Calculated properties

1. H⁺ fragment ion production via e⁻ + CHF2Br → CF2Br + H⁺ + 2e⁻ in the gas phase: r2SCAN-D4//ωB97X-D3(BJ) thermochemical threshold at 0 K 17.63 eV
2. electron-impact polar dissociation of BeI gas to I⁻ + Be⁺: PBE0-D3(BJ)//ωB97X-D3(BJ) (remark: not checked against measurements) thermochemical threshold at 0 K 8.59 eV
3. gas-phase dissociative electron attachment e⁻ + TiCpCl3 → TiCpCl2 + Cl⁻: PBE0-D3(BJ)//ωB97X-D3(BJ) (remark: not checked against measurements) thermochemical threshold at 0 K 0.03 eV
4. gas-phase dissociative ionization e⁻ + RuMeCl3 → RuMeCl2 + Cl⁺ + 2 e⁻: ωB97M-V//ωB97X-D3(BJ) (remark: not checked against measurements; a ground state's spin is unsure) thermochemical threshold at 0 K 15.48 eV
5. gas-phase dissociative ionization e⁻ + BH2(tBu) → BH(tBu)⁺ (rearranged) + H + 2 e⁻: r2SCAN-D4//ωB97X-D3(BJ) (remark: not checked against measurements) thermochemical threshold at 0 K 9.98 eV
6. gas-phase dissociative electron attachment e⁻ + TaCl4(SMe) → TaCl3(SMe) + Cl⁻: B2GP-PLYP-D3(BJ)//ωB97X-D3(BJ) (remark: not checked against measurements) thermochemical threshold at 0 K 0.23 eV
7. electron-impact cracking of ReOF4 gas to ReF4⁺ + O + 2e⁻: r2SCAN-D4//ωB97X-D3(BJ) (remark: not checked against measurements) thermochemical threshold at 0 K 16.17 eV
8. the gas-phase dissociative ionization e⁻ + Ti(MeCp)F3 → Ti(MeCp)F2⁺ + F + 2 e⁻: r2SCAN-D4//ωB97X-D3(BJ) (remark: not checked against measurements) thermochemical threshold at 0 K 13.00 eV
9. gas-phase dissociative ionization e⁻ + Hf(MeCp)(NMe2)2 → Hf(NMe2)2 + MeCp⁺ + 2 e⁻: PBE0-D3(BJ)//ωB97X-D3(BJ) (remark: not checked against measurements; a ground state's spin is unsure) thermochemical threshold at 0 K 12.08 eV
10. fragmentation of the vapor-phase ZrCl4(py) complex on electron capture into a ZrCl4⁻ ion and a pyridine molecule, py: pyridine: r2SCAN-D4//ωB97X-D3(BJ) (remark: not checked against measurements) thermochemical threshold at 0 K -0.58 eV
11. the gas-phase ion-pair formation e⁻ + PH2(OH) → PH(OH)⁺ + H⁻ + e⁻: PBE0-D3(BJ)//ωB97X-D3(BJ) (remark: not checked against measurements) thermochemical threshold at 0 K 10.99 eV
12. Cl⁺ fragment ion production via e⁻ + AsOCl → AsO + Cl⁺ + 2e⁻ in the gas phase: r2SCAN-D4//ωB97X-D3(BJ) (remark: not checked against measurements) thermochemical threshold at 0 K 16.57 eV